{"formula": "AgGaAl14", "sg": "Amm2", "xc": "r2SCAN meta-GGA", "N(EF) [per eV per atom]": 0.38}
{"formula": "tetragonal Ag3 S4 Si1", "sg": "#121", "xc": "r2SCAN meta-GGA", "volume-normalised absorption cross-section of a small spherical particle in water over 400–700 nm [μm²/μm³]": 2.5, "volume-normalised absorption cross-section of a small spherical particle in water over 700–1350 nm [μm²/μm³]": 18}
{"formula": "orthorhombic Ga5 La2 Pt3", "sg": "#72", "xc": "r2SCAN meta-GGA", "partial DOS of La 5d states at EF per eV and La atom": 0.69, "partial DOS of La 4f states at EF per eV and La atom": 0.091, "partial DOS of Pt 5d states at EF per eV and Pt atom": 0.35, "partial DOS of Ga 4s states at EF per eV and Ga atom": 0.039, "partial DOS of Ga 4p states at EF per eV and Ga atom": 0.39}
{"formula": "AgCrZrSe4", "sg": "Imma", "xc": "r2SCAN meta-GGA", "hydrostatic pressure coefficient of the energy gap [meV/GPa]": -34.8, "theoretical band gap volume deformation potential [eV]": 2.34, "theoretical derivative of the smallest direct gap with respect to ln V [eV]": 2.34, "fractional change in magnetic moment per fractional change in volume": 0.52, "inverse volume compressibility [GPa]": 67.2}
{"formula": "tetragonal Cs2 F4 V1", "sg": "#139", "xc": "r2SCAN+U", "largest magnetic moment from the spin density integrated over an atomic sphere [Bohr magnetons]": 2.27}
{"formula": "orthorhombic Al1 La3 Se2", "sg": "#71", "xc": "r2SCAN+rVV10", "La 5d orbital occupancy per atom": 2.1, "centroid of the occupied La 5d PDOS (EF = 0) [eV]": -2.35, "La 4f orbital occupancy per atom": 0.1, "centroid of the occupied La 4f PDOS (EF = 0) [eV]": -2.04, "Al 3p orbital occupancy per atom": 2.1, "centroid of the occupied Al 3p PDOS (EF = 0) [eV]": -0.79}
{"formula": "inverse trirutile Mn2TeO6", "sg": "#136", "xc": "r2SCAN+U", "heat of formation [eV per atom]": -1.66}
{"formula": "monoclinic Ce1 In1 Na2 Se4", "sg": "#10", "xc": "r2SCAN+rVV10", "N(EF) [per eV per atom]": 0.32}
{"formula": "Sc6CoSb2", "sg": "P-62m", "xc": "r2SCAN meta-GGA", "elastic constant C11 [GPa]": 140, "elastic constant C12 [GPa]": 54.8, "elastic constant C13 [GPa]": 50.6, "elastic constant C33 [GPa]": 114, "elastic constant C44 [GPa]": 57.1}
{"formula": "hexagonal Ag1 Au1 B2 Pt6", "sg": "#191", "xc": "r2SCAN meta-GGA", "imaginary dielectric function ε2 (interband only) at 0.5 eV": 33, "imaginary dielectric function ε2 (interband only) at 0.75 eV": 33, "imaginary dielectric function ε2 (interband only) at 1 eV": 37, "imaginary dielectric function ε2 (interband only) at 1.25 eV": 46, "imaginary dielectric function ε2 (interband only) at 1.5 eV": 26, "imaginary dielectric function ε2 (interband only) at 2 eV": 14}
{"formula": "LaPdGeSi2", "sg": "I4mm", "xc": "r2SCAN meta-GGA", "mean Bader atomic volume of lanthanum [Å^3]": 21.4, "mean Bader atomic volume of palladium [Å^3]": 20.6, "mean Bader atomic volume of germanium [Å^3]": 19.8, "mean Bader atomic volume of silicon [Å^3]": 16.8}
{"formula": "hexagonal C2 In1 N1 Nb4", "sg": "#187", "xc": "r2SCAN meta-GGA", "N(EF) [per eV per atom]": 0.38}